Simulation summary

| Compound | Symmetry | Case | Functional | Remark | Result |
|---|---|---|---|---|---|
| reaction Ru(cod)(CO)3* → Ru(cyclo[CCH2CH2CHCHCH2CH2CH])(CO)3* + H* on Ru(0001) precovered with 10.1 H per nm² | - | 1.59 nm² cell, cod: 1,5-cyclooctadiene | harmonic transition-state theory on r2SCAN+rVV10//rev-vdW-DF2 | the same calculation in rev-vdW-DF2 missed its lab check on clean surfaces' barriers; the barrier may be far too high, as the path may not begin at the reactant's lowest pose; the search may have missed a lower arrangement of the layer; only an estimate, as no saddle converged; may be too fast, as any rise to the separated fragments isn't counted | log10 of the reaction probability per collision from the gas (300 °C, if the layer doesn't block it) 0.0 |
| monoclinic HfO2 | - | lithium on the hafnium site, defect charge -1, C1 point symmetry | HSE06 at r2SCAN's lattice | - | mean distance from Li to 2 O neighbours (for the defect's Li) 1.975 Å; bond length O-O (at the defect) 1.454 Å |
| the reaction HCOOH* → HCO* + OH* on Rh(211) precovered with 1.7 acac per nm² | - | 1.78 nm² cell, acac: acetylacetonate | r2SCAN+rVV10//rev-vdW-DF2 | the same calculation in rev-vdW-DF2 missed its lab check on clean surfaces' barriers; the slab's lower magnetic state isn't used; the clean surface's cell may differ in width | energy of the transition state less that on the clean surface, both relative to the gas -0.09 eV |
| Re6/Pt(111) | - | most stable structure located, not reacted with the substrate | GGA-PBEsol | the same calculation in r2SCAN+rVV10 missed its lab check | binding energy per atom against isolated adatoms (positive if bound) 1.43 eV; energy to detach one atom as an isolated adatom 1.75 eV; energy per atom relative to the bulk metal 1.57 eV; binding energy per atom against free atoms (positive if bound) 7.22 eV; energy to split into adsorbed clusters of 4 and 2 atoms 2.54 eV; energy to split into adsorbed clusters of 3 and 3 atoms 2.63 eV |
| rhombohedral MoS2 | - | erbium on the molybdenum site | DD-RSH-CAM | - | distance from the Er atom to its nearest neighbour, S (charge -1) 2.59 Å; displacement of the Er atom from the lattice site (charge -1) 0.01 Å; distance from the Er atom to its nearest neighbour, S (charge -2) 2.58 Å; displacement of the Er atom from the lattice site (charge -2) 0.01 Å; distance from the Er atom to its nearest neighbour, S (charge -3) 2.59 Å; displacement of the Er atom from the lattice site (charge -3) 0.02 Å |
| cubic ordered Ga0.25Al0.75P | P-43m | niobium on the aluminum site, ordered structure, atoms exchanged with the bulk elements | rev-vdW-DF2 with HSE06 band edges | not checked against measurements | formation energy with Fermi level in mid gap 2.51 eV; most stable charge with Fermi level in mid gap 1 e |
| SnSSe-on-SnSe2 bilayer, AbC BcA stacked, with the SnSSe layer ordered Se-Sn-S upward | - | bottom-up stacking notation, uppercase anions, strained into a commensurate 1×1 cell | rev-vdW-DF2 | not checked against measurements | electrostatic potential step (vacuum above minus below) -332.1 mV; interlayer shear mode of rigid layers 12.8 cm-1; interlayer breathing mode of rigid layers 26.7 cm-1 |
| amorphous Al2O3 surface at a coverage of 7.2 OH per nm² | - | surface O atom (bonded to 2 Al, and to Al of the adsorbate; 2.2 Å below the adsorbate-free surface's top heavy atom) beside the adsorbed product of the step O-H* + AlMe3 → O-AlMe2* + CH4, surface coverage 0.90 nm⁻² | r2SCAN+rVV10 | one small patch, and a learned potential made the glass; the surface is metastable, as it has a lower form; the product may have lower forms | shortest bond length O-Al 1.80 Å; longest bond length O-Al 1.87 Å; bond length O-Al (to the adsorbate) 1.84 Å |
| rhombohedral Sb2Te3 | R-3m | tetradymite structure, uniaxial tensile stress along [0001] | rev-vdW-DF2 | - | true tensile stress (at 10% tensile strain) 1.22 GPa; true tensile stress (at 11% tensile strain) 1.26 GPa; true tensile stress (at 11.6% tensile strain) 1.25 GPa; true tensile stress (at 12.5% tensile strain) 1.25 GPa; true tensile stress (at 15% tensile strain) 1.18 GPa |
| amorphous oxide of In and Zn in the atomic ratio 2:1 | - | O atom (bonded to 2 In and 2 Zn; 2.87 Å from the defect) at interstitial H (charge -1; as H on metal; nearest metals In at 1.9 Å, In at 2.0 Å, Zn at 2.5 Å, Zn at 2.8 Å and In at 3.0 Å) | r2SCAN meta-GGA | such values missed their lab check; a learned potential made the glass; usually not the lowest form at this charge | quadrupole coupling C_Q of ¹⁷O -1.68 MHz; field-gradient asymmetry η 0.46 |
| beta-Si3N4 | - | carbon–hafnium defect pair (C_Si–Hf_Si), total magnetic moment 1 μB for q = +1 and 0 μB for q = 0, metastable configuration at q = 0 | DD-r2SCAN | such values missed their lab check | emission width at 0 K (electron capture at charge +1) 0.59 eV |
| zinc-blende GaAs | F-43m | Zn on Ga's site next to interstitial Li, charge 0, atom: Li with 4 As at 2.46 to 2.53 Å, 1 Zn at 2.79 Å and 5 Ga at 2.88 to 2.95 Å, part of the defect | PBEsol ΔSCF on r2SCAN geometries | such values missed their lab check, which had only other elements; one k-point can split like atoms by about 0.3 eV; less sure, as charge may have moved towards the hole | core-level Li 1s binding-energy shift (relative to Li on Ga's site at charge -2) 2.44 eV |
| P-site vacancy close to the Al2O3/InP(001) interface (In-terminated substrate) | - | depth 2.0 Å into InP from interface 1 (top cation-terminated InP(001)/Al2O3 interface), bonded to 4 In | HSE06 hybrid DFT | one site in one model; shallow levels aren't counted; includes a wider rearrangement of the stack; a charge may be bound only by the small cell | stable charge with the Fermi level at the VBM of InP 1 e; stable charge with the Fermi level at the CBM of InP -1 e |
| gas-phase protolysis SiH(N(CH3)2)3 + HI → SiI(N(CH3)2)3 + H2 | - | - | ωB97M-V//ωB97X-D3(BJ) | - | reaction enthalpy at 298 K -90.1 kJ/mol; Gibbs energy of reaction at 100 °C and 1 bar -81.0 kJ/mol; Gibbs energy of reaction at 200 °C and 1 bar -78.6 kJ/mol; Gibbs energy of reaction at 300 °C and 1 bar -76.4 kJ/mol; Gibbs energy of reaction at 400 °C and 1 bar -74.4 kJ/mol |
| AlCl2F adsorbed on Al-terminated Ni2Al3(10-11) | - | - | r2SCAN+rVV10//rev-vdW-DF2 | the same calculation in rev-vdW-DF2 missed its lab check | adsorption energy (negative if bound) -2.75 eV; formation energy (against Al(s), HCl(g), HF(g) and H2(g)) -6.10 eV |
| baddeleyite (ZrO2) | - | carbon–yttrium defect pair (C_O–Y_Zr), charge +2, spin 1/2, on the O site with 3 Zr at a mean 2.09 Å, about C1 symmetry, nucleus: Y with 6 O at 2.15 to 2.30 Å and 1 C at 2.67 Å, part of the defect, 2.67 Å from the atom with the most spin | HSE06 hybrid DFT | the isotropic part lacks core polarization | isotropic ⁸⁹Y hyperfine coupling a 1.86 MHz; axial ⁸⁹Y hyperfine coupling b (A∥ = a + 2b) -0.23 MHz |
| reaction CH3OH* → CH3* + OH* on Al/Cu-terminated η2-CuAl(001) (axes b < c < a) | - | - | harmonic transition-state theory on rev-vdW-DF2 | this method missed its lab check on barriers | log10 of the forward rate constant in s⁻¹ (200 °C) 1.5; log10 of the forward rate constant in s⁻¹ (300 °C) 3.6; log10 of the forward rate constant in s⁻¹ (400 °C) 5.1; log10 of the backward rate constant in s⁻¹ (300 °C, per site at unit coverages) -11.7; log10 of the reaction probability per collision from the gas (300 °C) -4.4 |
| Pca2₁ Hf0.5Zr0.5O2 with Y on 6.25% and W on 3.12% of the cation sites | - | cell and ions relaxed to zero stress, single Zr15Hf14Y2WO64 SQS cell | GGA-PBEsol | not checked against measurements | lattice constant a 5.253 Å; lattice constant b 5.049 Å; lattice constant c 5.071 Å |
| P21/c HfO2 with 6.25% of the cations replaced by Lu, charge-balanced by O vacancies at 1.56% site concentration | - | Hf30Lu2O63 SQS supercell, one configuration, matched to the polar phase's (001) plane at 0% biaxial strain, own lowest-energy orientation | HSE06 on r2SCAN+rVV10 geometries | not checked against measurements | highest filled level relative to the polar Pca21 film's (aligned at the anions) -0.07 eV; lowest empty level relative to the polar Pca21 film's (aligned at the anions) 0.18 eV |
| orthorhombic TiSi2 | Cmcm | sulfur diffusing interstitially, migration through the Si site with S kicking out its occupant, in the [001] direction of maximum diffusivity | PBEsol + harmonic transition-state theory on rescaled r2SCAN geometries and vibrations | not checked against measurements; an unconverged hop may be higher; most of the impurity would be trapped at vacancies, so a measured diffusivity would be lower | log10 of the diffusivity in m²/s (100 °C) -19.1; log10 of the diffusivity in m²/s (400 °C) -13.4; log10 of the diffusivity in m²/s (800 °C) -10.8; activation energy of diffusion (Arrhenius slope at 400 °C) 0.93 eV; log10 of the diffusion prefactor D0 in m²/s (400 °C) -6.4 |
| intermediate minimum on the reaction profile for Sc–O scission by the F⁻ anion in the water-solvated Sc2O3 model cluster ScCl2(H2O)-OSc(OH)2(H2O) | - | 3 further explicit waters, etchant at 1 mol/L, a path on which the metal first binds the new group; at this point: with the bond whole and a new group other than water on the metal | ωB97M-V/SMD//B3LYP-D4 | - | Sc-O Wiberg bond order (bond to the leaving group) 0.48; intrinsic atomic orbital charge on the central Sc 1.18 e; intrinsic atomic orbital charge on the leaving O -0.85 e; Sc-F Wiberg bond order (new bond) 0.63 |
| zinc-blende AlAs | F-43m | O on As's site next to O on As's site, charge +2, C2v symmetry, local vibrational mode: the 2nd highest of 10 found about its light atoms, shared by the defect's O and O | PBEsol at r2SCAN's lattice | further local modes may be missing | harmonic wavenumber (64-site cell, one k-point) 471 cm-1 |
| the gas-phase ligand exchange MoO2Br2 + TiCl4 → MoO2BrCl + TiBrCl3 | - | - | r2SCAN-D4//ωB97X-D3(BJ) | not checked against measurements; a lower saddle may exist | transition-state enthalpy at 298 K (relative to the separated reactants, singlet path, step 2 of 2) 28.6 kJ/mol |
| orthorhombic ZrSi2 | Cmcm | silicon vacancy diffusion, self-diffusion, cell setting c < a < b | PBEsol on r2SCAN geometries | not checked against measurements; activation energies built on it missed their lab check | migration barrier (along [001]) 1.17 eV; upper bound on the migration barrier (in all three dimensions) 1.57 eV |
| scission of the B–O bond in the borosilicate glass model cluster B(OH)2-OSi(OH)3 by aqueous OH⁻ | - | 1 extra explicit H2O, 1 M etchant, associative mechanism | DLPNO-CCSD(T)/CBS//B3LYP-D4 plus ωB97M-V/SMD solvation | this method missed its lab check; the change with temperature is unreliable; with so few waters the barrier may be far off | log10 of the Eyring rate per bond in s⁻¹ (80 °C, 1 mol/L of etchant) 5.4 |
| formation of ScCl2* and Cl* from ScCl3* on the Al/Sc-terminated Al3Sc(111) slab with C2H5 preadsorbed at a surface density of 5.2 nm⁻² | - | A = 1.16 nm² | rev-vdW-DF2 | this method missed its lab check on clean surfaces' barriers; the saddle has no imaginary mode on a rigid slab; the layer rearranges into a higher form than its reference, and a lower one may exist; getting through the layer probably has a higher barrier; it binds differently on the clean surface | energy of the transition state less that on the clean surface, both relative to the gas 1.66 eV |
| hafnon (HfSiO4) | - | phosphorus–vacancy defect pair (P_Si–Vac_O), charge 0, spin 1/2, about Cs symmetry, nucleus: Hf with 7 O at 2.11 to 2.28 Å, 3.58 Å from the atom with the most spin | HSE06 hybrid DFT | hardly checked against measurements for such a metal; this charge is never the stable one; the orbital term is left out, and may be large; the isotropic part lacks core polarization | isotropic ¹⁷⁷Hf hyperfine coupling a 76.5 MHz; axial ¹⁷⁷Hf hyperfine coupling b (A∥ = a + 2b) 7.30 MHz |
| bixbyite In2O3 | Ia-3 | Mg on In's site next to Zn on In's site, charge -1, spin 1/2, on the In site with 6 O at a mean 2.18 Å and the In site with 6 O at a mean 2.19 Å, about C1 symmetry, nucleus: O with 1 Zn at 2.10 Å, 1 Mg at 2.12 Å and 2 In at 2.14 to 2.20 Å, 2.87 Å from the atom with the most spin | r2SCAN on HSE06 geometries | this charge is never the stable one | quadrupole coupling eQVzz/h of ¹⁷O -2.63 MHz; net spin on the atom (in its Voronoi cell) 0.052 electrons |
| tetragonal NbP | I41md | freestanding 1.09 nm (112) film, 10-atomic-layer slab with inequivalent surfaces, ordered Cl overlayer adsorbed on the Nb-terminated top at a coverage of 3.4 atoms nm⁻², current in the [11-1] direction at 300 K | RPBE on rescaled r2SCAN geometries | not checked against measurements; functionals differ widely on its moments | ballistic conductance per width 2.34 G₀/nm; ballistic conductance per cross-sectional area 0.165 ×10¹⁵ S/m²; ratio to the bulk's ballistic conductance per area 4.47; ratio to the bulk's conductivity (at the same constant relaxation time) 2.47; share of the ballistic conductance in the majority spin channel 58 %; ratio to the clean film's ballistic conductance (along the same crystal direction) 1.02 |
| N vacancy decorated with 2 H atoms in the interfacial region of Si3N4 on the polar faces of GaN | - | interface 1, GaN (0001) (Ga face)/amorphous Si3N4, d = 1.5 Å into the Si3N4 | r2SCAN meta-GGA | one site in one model; the defect moves or rebonds away from this site; its rebonding leaves an atom further out short of a bond; not checked against measurements | binding energy (positive if bound) relative to 2 free H atoms (charge 0 before and after) 5.12 eV |
| cubic AlOs | Pm-3m | lithium on the aluminum site | r2SCAN meta-GGA | not checked against measurements | solution energy (against bulk Li and bulk Al) 2.45 eV |
| Al2O3/SiO2 gate stack on Si(001) | - | O atom (bonded to 2 Si at 1.62 to 1.68 Å with an angle of 132°; 3.5 Å from the defect's centre; 0.8 Å into the amorphous SiO2 from the Si/SiO2 interface at the channel's upper face) at a Si dangling bond (backed by three Si) (charge -1; 0.2 Å into the Si from the Si/SiO2 interface at the channel's upper face) in a stack | r2SCAN ΔSCF on HSE06 geometries | atoms' shifts narrowly missed their lab check; one small model of the interface | core-level O 1s binding-energy shift (relative to the same atom without the defect) -0.58 eV |